Simulation summary

According to r²SCAN, interstitial H (charge 0; as H on metal; nearest metals Ga at 1.8 Å, In at 2.0 Å, Zn at 2.4 Å, In at 2.5 Å and Ga at 2.8 Å) in amorphous In-Ga-Zn oxide (In:Ga:Zn = 3:2:1) (remark: not checked against measurements; a learned potential made the glass; the structure isn't a minimum in HSE06; this form is never the stable one in HSE06) has a normalized participation ratio of the spin density (~170-atom cell) of 0.079.